Q: What does r2SCAN give for an O atom (bonded to 1 In and 3 Zn; 3.88 Å from the defect) at an O vacancy holding one H (charge -1; as H on metal; the missing O was bonded to 1 Ga and 3 Zn; nearest metals Zn at 2.0 Å, Ga at 2.2 Å, Zn at 2.5 Å, Zn at 2.5 Å and Zn at 2.7 Å) in underdense amorphous InGaZnO4 of density 5.53 g/cm³ (remark: such values missed their lab check; a learned potential made the glass; it may ionize in a larger cell; metals trap two of the electrons, and in HSE06 such forms are almost never as stable as charge +1)?
A: The ¹⁷O quadrupole coupling C_Q (eQV_zz/h) is -2.83 MHz and the EFG asymmetry parameter η is 0.42.

Task: estimate the PBE0-D3(BJ)/SMD//B3LYP-D4 with no outer waters and a literature proton hydration energy result for the aqueous equilibrium [Ce(C6H4O2)(H2O)7]⁺ ⇌ [Ce(C6H4O2)(OH)(H2O)4] + 2 H2O + H⁺ (ligand, in any protonation state: catecholate) (remark: the same calculation in ωB97M-V/SMD missed its lab check; the method's mean absolute error on like measurements is 4.1 log units).
Answer: acidity constant pK_a at 25 °C 11.1